crystal, space group, system, theory, remark, magnetic moment per atom [μB per atom], lab value
rhombohedral LuCoF₆, "R3̄, No. 148", -, HSE, -, 0.5, -
cubic HfZrMn₄, "F4̄3m, No. 216", uniaxially strained by +0.5% along [110], TM, -, 0.5, -
TiV2Co6Sn3, Immm, at 16 GPa, r²SCAN, -, 0.7, -
tetragonal MnRh₂Al₃, "P4/mmm, No. 123", "biaxially strained by +3% in the (110) plane, cell otherwise fixed", MS1, -, 0.4, -
rhombohedral LuFeO₃, "R3̄c, No. 167", -, LAK, -, 1.0, "LuFeO3 (orthoferrite, Pnma): saturation moment per atom 0.0108 μB (in a saturating field, weak ferromagnetic moment of canted antiferromagnet)"
trigonal Fe₂Ga₂S₅, "P3̄m1, No. 164", uniaxially strained by +2.4% along [112̄0], rMS-RPBEl, not the ground state, 0.9, -
tetragonal Hf₂ZrVN₄, "P4mm, No. 99", cell parameters taken from Hf₂ZrTiN₄, r²SCAN, -, 0.3, -
orthorhombic MnPt, "Pmma, No. 51", -, optB88-vdW, -, 0.0, -